First-principles data

## TlI-type SnS
HSE06 with spin-orbit coupling results
calculated energy gap: 0.55 eV
measured: SnS (Pnma): band gap = 1.09 eV